Simulation summary

harmonic transition-state theory on rev-vdW-DF2 run on loss of one H atom from adsorbed CH3CNHC to the Ru(0001) surface, leaving CH3CNC* and H* (remark: this method missed its lab check on barriers) finished: log10(kf/s⁻¹) at 200 °C = 2.6, log10(kf/s⁻¹) at 300 °C = 4.5, log10(kf/s⁻¹) at 400 °C = 5.8, log₁₀(k_−1/s⁻¹), reverse step, per site with θ = 1 for each reacting adsorbate, T = 300 °C = 1.8
harmonic transition-state theory on RPBE//rev-vdW-DF2 run on reaction AlH(N(CH3)2)2* → Al(N(CH3)2)2* + H* on Al-terminated θ-CuAl2(001) finished: log10(kf/s⁻¹) at 200 °C = 10.0, log10(kf/s⁻¹) at 300 °C = 10.8, log10(kf/s⁻¹) at 400 °C = 11.3, log₁₀(k_−1/s⁻¹), reverse step, per site with θ = 1 for each reacting adsorbate, T = 300 °C = 11.9, log10 γ at 300 °C, γ = reaction probability per gas-surface collision = 0.0
harmonic transition-state theory on optB88-vdW//rev-vdW-DF2 run on the reaction CHCC* → CH* + C2* on Si-terminated TaSi2(10-12) (remark: the same calculation in rev-vdW-DF2 missed its lab check on barriers; the surface itself rearranges) finished: log10(kf/s⁻¹) at 200 °C = -2.0, log10(kf/s⁻¹) at 300 °C = 0.6, log10(kf/s⁻¹) at 400 °C = 2.5
harmonic transition-state theory on r2SCAN+rVV10//rev-vdW-DF2 run on the reaction Mo((CH3)3CN)2(N(CH3)2)2* → Mo((CH3)3CN)2(CH3NCH2)(N(CH3)2)* + H* on Mo(110) precovered with 24.0 B per nm², 1.75 nm² cell (remark: the same calculation in rev-vdW-DF2 missed its lab check on clean surfaces' barriers; the barrier may be too high, as the path starts above the reactants' lowest state; the search may have missed a lower arrangement of the layer) finished: log10(kf/s⁻¹) at 200 °C = -4.8, log10(kf/s⁻¹) at 300 °C = -1.7, log10(kf/s⁻¹) at 400 °C = 0.5, log₁₀(k_−1/s⁻¹), reverse step, per site with θ = 1 for each reacting adsorbate, T = 300 °C = -3.1, log10 γ at 300 °C, γ = reaction probability per gas-surface collision = 0.0
harmonic transition-state theory on optB88-vdW//rev-vdW-DF2 run on IrH* → Ir* + H* on the Si-terminated IrSi(011) surface (b < a < c setting) (remark: the same calculation in rev-vdW-DF2 missed its lab check on barriers) finished: log10(kf/s⁻¹) at 200 °C = 5.8, log10(kf/s⁻¹) at 300 °C = 7.1, log10(kf/s⁻¹) at 400 °C = 7.9, log₁₀(k_−1/s⁻¹), reverse step, per site with θ = 1 for each reacting adsorbate, T = 300 °C = 9.1
harmonic transition-state theory on optB88-vdW//rev-vdW-DF2 run on the reaction Ti(CH2)Cl3* → TiCl3* + CH2* on N/Ti-terminated TiN(100) (remark: the same calculation in rev-vdW-DF2 missed its lab check on barriers; an earlier saddle may be higher) finished: log10(kf/s⁻¹) at 200 °C = -8.9, log10(kf/s⁻¹) at 300 °C = -5.1, log10(kf/s⁻¹) at 400 °C = -2.4, log₁₀(k_−1/s⁻¹), reverse step, per site with θ = 1 for each reacting adsorbate, T = 300 °C = 8.2
harmonic transition-state theory on optB88-vdW//rev-vdW-DF2 run on elementary step SiH2I2* → SiHI2* + H* at the Co/Si-terminated (110) surface of CoSi2 (remark: the same calculation in rev-vdW-DF2 missed its lab check on barriers; it probably has a faster way to split; no saddle was found on the path) finished: log10(kf/s⁻¹) at 200 °C = 11.3, log10(kf/s⁻¹) at 300 °C = 11.7, log10(kf/s⁻¹) at 400 °C = 12.0, log₁₀(k_−1/s⁻¹), reverse step, per site with θ = 1 for each reacting adsorbate, T = 300 °C = 4.8, log10 γ at 300 °C, γ = reaction probability per gas-surface collision = 0.0
harmonic transition-state theory on RPBE//rev-vdW-DF2 run on Ta(HCl)(NH)Cl3* decomposition to Ta(NH)Cl3* and HCl* over the N-terminated (10-11) facet of epsilon-TaN (remark: a reactant or product has no intact minimum) finished: log10(kf/s⁻¹) at 200 °C = 13.0, log10(kf/s⁻¹) at 300 °C = 13.1, log10(kf/s⁻¹) at 400 °C = 13.1
harmonic transition-state theory on optB88-vdW//rev-vdW-DF2 run on Ni(CO)3(ads) → Ni(CO)2(ads) + CO(ads) on NiSi(010) (Ni–Si termination, axis order b < a < c) (remark: the same calculation in rev-vdW-DF2 missed its lab check on barriers) finished: log10(kf/s⁻¹) at 200 °C = 11.9, log10(kf/s⁻¹) at 300 °C = 12.1, log10(kf/s⁻¹) at 400 °C = 12.3, log₁₀(k_−1/s⁻¹), reverse step, per site with θ = 1 for each reacting adsorbate, T = 300 °C = 9.0
harmonic transition-state theory on RPBE//rev-vdW-DF2 run on the reaction C2H5* → CH3* + CH2* on Cu(111) finished: log10(kf/s⁻¹) at 200 °C = -4.2, log10(kf/s⁻¹) at 300 °C = -1.2, log10(kf/s⁻¹) at 400 °C = 0.9, log₁₀(k_−1/s⁻¹), reverse step, per site with θ = 1 for each reacting adsorbate, T = 300 °C = 8.3
harmonic transition-state theory on optB88-vdW//rev-vdW-DF2 run on SiBr4* dissociation into SiBr3* and Br* on the Si-terminated C49-TiSi2(021) surface (a < c < b) (remark: the same calculation in rev-vdW-DF2 missed its lab check on barriers) finished: log10(kf/s⁻¹) at 200 °C = 10.8, log10(kf/s⁻¹) at 300 °C = 11.2, log10(kf/s⁻¹) at 400 °C = 11.5, log₁₀(k_−1/s⁻¹), reverse step, per site with θ = 1 for each reacting adsorbate, T = 300 °C = -0.7, log10 γ at 300 °C, γ = reaction probability per gas-surface collision = -0.9
harmonic transition-state theory on r2SCAN+rVV10//rev-vdW-DF2 run on the reaction Al(Me-amd)(CH3)2* → Al(Me-amd)(CH3)* + CH3* on Al/Ir-terminated IrAl(110), Me-amd: N,N'-dimethylacetamidinate (remark: the same calculation in rev-vdW-DF2 missed its lab check on barriers; the barrier may be too low, as DFT didn't follow the whole path) finished: log10(kf/s⁻¹) at 200 °C = 9.8, log10(kf/s⁻¹) at 300 °C = 10.3, log10(kf/s⁻¹) at 400 °C = 10.6, log₁₀(k_−1/s⁻¹), reverse step, per site with θ = 1 for each reacting adsorbate, T = 300 °C = 4.6, log10 γ at 300 °C, γ = reaction probability per gas-surface collision = 0.0
harmonic transition-state theory on optB88-vdW//rev-vdW-DF2 run on loss of one H atom from adsorbed CH3CH2CHC to the Ir(111) surface, leaving CH3CHCHC* and H* (remark: the same calculation in rev-vdW-DF2 missed its lab check on barriers) finished: log10(kf/s⁻¹) at 200 °C = 5.0, log10(kf/s⁻¹) at 300 °C = 6.4, log10(kf/s⁻¹) at 400 °C = 7.4, log₁₀(k_−1/s⁻¹), reverse step, per site with θ = 1 for each reacting adsorbate, T = 300 °C = 6.4
harmonic transition-state theory on rev-vdW-DF2 run on elementary step CH2CHCH2* → CH2CHCH* + H* at the Al/Ni-terminated (110) surface of NiAl (remark: this method missed its lab check on barriers) finished: log10(kf/s⁻¹) at 200 °C = 4.7, log10(kf/s⁻¹) at 300 °C = 6.0, log10(kf/s⁻¹) at 400 °C = 7.0, log₁₀(k_−1/s⁻¹), reverse step, per site with θ = 1 for each reacting adsorbate, T = 300 °C = 6.9
harmonic transition-state theory on rev-vdW-DF2 run on the reaction Zn(C2H5)(acac)* → Zn(C2H5)* + acac* on Rh(111), acac: acetylacetonate (remark: this method missed its lab check on barriers) finished: log10(kf/s⁻¹) at 200 °C = 11.2, log10(kf/s⁻¹) at 300 °C = 11.5, log10(kf/s⁻¹) at 400 °C = 11.7, log₁₀(k_−1/s⁻¹), reverse step, per site with θ = 1 for each reacting adsorbate, T = 300 °C = 11.0, log10 γ at 300 °C, γ = reaction probability per gas-surface collision = 0.0
harmonic transition-state theory on r2SCAN+rVV10//rev-vdW-DF2 run on the reaction CH2OH* → CHOH* + H* on Si-terminated NbSi2(10-12) (remark: the same calculation in rev-vdW-DF2 missed its lab check on barriers) finished: log10(kf/s⁻¹) at 200 °C = 3.2, log10(kf/s⁻¹) at 300 °C = 5.0, log10(kf/s⁻¹) at 400 °C = 6.3
harmonic transition-state theory on rev-vdW-DF2 run on reaction Mo(N(CH3)2)2(NH2)* + H* → Mo(N(CH3)2)(NH2)* + HN(CH3)2* on Mo/N-terminated β-Mo2N(001) (remark: this method missed its lab check on barriers; the saddle is only one stage's, and another may be higher; DFT didn't follow the whole path) finished: log10 k_fwd (s⁻¹ per site, unit coverages) at 200 °C = -4.2, log10 k_fwd (s⁻¹ per site, unit coverages) at 300 °C = -1.1, log10 k_fwd (s⁻¹ per site, unit coverages) at 400 °C = 1.0, log₁₀(k_−1/s⁻¹), reverse step, per site with θ = 1 for each reacting adsorbate, T = 300 °C = 0.9
harmonic transition-state theory on rev-vdW-DF2 run on SiH3Cl* → SiH2Cl* + H* on the Mo/Si-terminated (110) surface of tetragonal MoSi2 (remark: this method missed its lab check on barriers; it probably has a faster way to split) finished: log10(kf/s⁻¹) at 200 °C = 11.9, log10(kf/s⁻¹) at 300 °C = 12.1, log10(kf/s⁻¹) at 400 °C = 12.2, log₁₀(k_−1/s⁻¹), reverse step, per site with θ = 1 for each reacting adsorbate, T = 300 °C = 12.3, log10 γ at 300 °C, γ = reaction probability per gas-surface collision = 0.0
harmonic transition-state theory on r2SCAN+rVV10//rev-vdW-DF2 run on loss of one N atom from adsorbed CH3N to the Co(0001) surface, leaving CH3* and N* (remark: the same calculation in rev-vdW-DF2 missed its lab check on barriers) finished: log10(kf/s⁻¹) at 200 °C = -5.1, log10(kf/s⁻¹) at 300 °C = -1.9, log10(kf/s⁻¹) at 400 °C = 0.4, log₁₀(k_−1/s⁻¹), reverse step, per site with θ = 1 for each reacting adsorbate, T = 300 °C = 0.0
harmonic transition-state theory on optB88-vdW//rev-vdW-DF2 run on elementary step SiCl2N(CH3)2* + * → SiClN(CH3)2* + Cl* on tetragonal WSi2(112) with Si termination (remark: the same calculation in rev-vdW-DF2 missed its lab check on barriers) finished: log10(kf/s⁻¹) at 200 °C = 10.2, log10(kf/s⁻¹) at 300 °C = 10.7, log10(kf/s⁻¹) at 400 °C = 11.0, log₁₀(k_−1/s⁻¹), reverse step, per site with θ = 1 for each reacting adsorbate, T = 300 °C = 9.4
harmonic transition-state theory on RPBE//rev-vdW-DF2 run on the reaction AlClI* → AlI* + Cl* on Al/Sc-terminated Al3Sc(111) finished: log10(kf/s⁻¹) at 200 °C = 10.7, log10(kf/s⁻¹) at 300 °C = 11.0, log10(kf/s⁻¹) at 400 °C = 11.3, log₁₀(k_−1/s⁻¹), reverse step, per site with θ = 1 for each reacting adsorbate, T = 300 °C = 10.4
harmonic transition-state theory on RPBE//rev-vdW-DF2 run on SiH* dissociation to H* and Si* on CoSi(100) with mixed Co/Si termination finished: log10(kf/s⁻¹) at 200 °C = 12.9, log10(kf/s⁻¹) at 300 °C = 12.9, log10(kf/s⁻¹) at 400 °C = 12.9, log₁₀(k_−1/s⁻¹), reverse step, per site with θ = 1 for each reacting adsorbate, T = 300 °C = 12.8
harmonic transition-state theory on RPBE//rev-vdW-DF2 run on surface step NH2* + O* ⟶ NH* + OH* on Al3Ti(110) terminated by Al finished: log10 k_fwd (s⁻¹ per site, unit coverages) at 200 °C = 4.0, log10 k_fwd (s⁻¹ per site, unit coverages) at 300 °C = 5.5, log10 k_fwd (s⁻¹ per site, unit coverages) at 400 °C = 6.6, log₁₀(k_−1/s⁻¹), reverse step, per site with θ = 1 for each reacting adsorbate, T = 300 °C = 9.9
harmonic transition-state theory on rev-vdW-DF2 run on decomposition of adsorbed Rh(CO)2 to adsorbed Rh(CO) and adsorbed CO on Al/Rh-terminated RhAl(110) (remark: this method missed its lab check on barriers) finished: log10(kf/s⁻¹) at 200 °C = 6.3, log10(kf/s⁻¹) at 300 °C = 7.5, log10(kf/s⁻¹) at 400 °C = 8.4, log₁₀(k_−1/s⁻¹), reverse step, per site with θ = 1 for each reacting adsorbate, T = 300 °C = 10.1